DFT results

## BiFeTe3 [Pm-3m]
WC results
remark: doubtful
magnetic moment per atom: 0.51 Bohr magnetons per atom